* B5N3As2 (space group Imm2): TASK computed band gap 0.00 eV
* orthorhombic Ga3AlPAs3 (space group Pmm2), under biaxial strain of +1.5% in the (001) plane: DD-r²SCANH computed band gap 1.77 eV
* monoclinic SrAgO2 (strontium silver oxide) (space group C2/m): r²SCANh computed band gap 1.54 eV
* wurtzite ZnSe (space group P6_3mc), uniaxial strain ∥ [11-20]: +0.5%: PBE0 computed band gap 3.08 eV [experiment: unstrained ZnSe (wurtzite, P63mc): band gap = 2.8 eV]
* monoclinic RbTlPdF3Br (space group Pm), under biaxial strain of -2% in the (001) plane: DD-r²SCANH computed band gap 4.30 eV
* rhombohedral SrPdBi2O6 (strontium palladium bismuth oxide) (space group R3): HSE06 computed band gap 2.19 eV
* trigonal Mn2SnNi9 intermetallic (space group P-3m1): HSE06 computed band gap 0.00 eV
* orthorhombic NaSe (sodium selenide) (space group Cmce): r2SCAN (remark: doubtful: it relaxed to a cell whose proportions differ from the given one's by over 8%) computed band gap 1.46 eV
* trigonal MgYIr2Ga2 intermetallic (space group P-3m1), under biaxial strain of +2% in the (0001) plane: HSE06 computed band gap 0.00 eV
* BaSrAg2Ge6 (space group Amm2): HSE06 computed band gap 0.00 eV
* hexagonal Sc3GaC (scandium gallium carbide) (space group P6_3/mmc): HSE12s computed band gap 0.00 eV
* tetragonal AgLa2Y intermetallic (space group P4mm): HSE06 computed band gap 0.00 eV
* trigonal GeSi2 (space group P-3m1), under biaxial strain of -0.5% in the (0001) plane: GLLB-SC computed band gap 0.89 eV
* Mn2InSbO6 (space group R3), on the lattice of Mg2InSbO6: PBEsol computed band gap 0.00 eV
* orthorhombic VHf2WC4 (vanadium hafnium tungsten carbide) (space group Pmmm): HSE06 computed band gap 0.00 eV
* monoclinic Mg2Cd4TeSSe4 (space group C2/m), under biaxial strain of -0.75% in the (001) plane: LAK computed band gap 0.30 eV
* trigonal KNaZn2P2 (potassium sodium zinc phosphide) (space group P-3m1): LDA (VWN) computed band gap 0.87 eV
* BaCu2GeS3Se (space group P1), -1% biaxial strain in the (100) plane: rVV10 computed band gap 0.77 eV
* monoclinic GaAlSe3 (gallium aluminum selenide) (space group Cc): GW (G0W0 from r²SCAN) computed band gap 2.80 eV
* cubic FeRu3Si4 (iron ruthenium silicide) (space group Im-3m): WC computed band gap 0.00 eV
* MgHfRuRh (space group F-43m): r2SCAN computed band gap 0.00 eV
* tetragonal HfTiSi2O8 (space group I-4m2), lattice fixed to that of HfSnSi2O8: HSE06 computed band gap 4.06 eV
* tetragonal Ag2MnSnS4 (silver manganese tin sulfide) (space group I-42m): r²SCANh computed band gap 1.62 eV [experiment: Ag2MnSnS4 (monoclinic): band gap = 2.0 eV]
* tetragonal Y2Sc2Ge2N (space group I4/mmm): HSE06 computed band gap 0.00 eV